Crystal, Symmetry, Theory, Principal refractive index at 589 nm (19° from a), "Refractive index (589 nm, 31° from c)", b-axis refractive index at 589 nm, lab value
bismuth trioxide, "P21/c, #14", r2SCAN shifted to the HSE06 gap, 2.41, 2.45, 2.51, "Bi2O3 (monoclinic, P21/c): refractive index 2.45 (at 589 nm, only one index listed)"